First-principles data

When cubic Ca3SbN (Pm-3m, cubic) (ion: Ca, by: vacancy) is calculated with the learned potential PET-MAD (on structures that it relaxed and DFT didn't), the migration barrier for Ca by vacancies, by a learned potential is 0.90 eV and the migration barrier for Ca by vacancies in all three directions, by a learned potential is 0.90 eV.
We ran r2SCAN+rVV10 on cubic AcTe (Pm-3m, cubic) and found that its volume is 34 Å³/atom.
When cubic perovskite rubidium cadmium fluoride is calculated with r²SCAN, the net moment is 0.0 μB/atom.
When hexagonal TaInS2 (P-6m2, hexagonal) is calculated with r²SCAN, the mean surface energy of the equilibrium shape is 0.53 J/m², the share of the equilibrium shape on its main form of face is 52 %, the flatness of the equilibrium shape is 2.56, the elongation of the equilibrium shape is 1, the sphericity of the equilibrium shape is 0.80 and the formation energy of a 5 nm particle is -0.906 eV per atom.
When rhombohedral CoLaRa3O6 (R-3c, rhombohedral) is calculated with r²SCAN, the density is 8.44 g/cm³ and the cohesive energy is 5.30 eV/atom.
When monoclinic Ti2NiTe4 (C2/m, monoclinic) is calculated with HSE06, the calculated band gap is 0.0 eV.
When hexagonal GaFrF4 (P-62m, hexagonal) is calculated with NEVPT2, the energy of Cr³⁺'s ⁴T2 band is 1.89 eV and the energy of Cr³⁺'s ⁴T1(F) band is 2.93 eV.
When beryllium-doped GaSb containing 40 mol% AlSb, with a dopant concentration of 10^17.3 cm⁻³, after growth in 10^−3 bar of hydrogen at 400 °C and anion share 0.65 followed by annealing at 350 °C is calculated with HSE (33% exact exchange) defect energies in mass action (remark: an upper limit), the log10 of the compensating charge per cm³ is 12.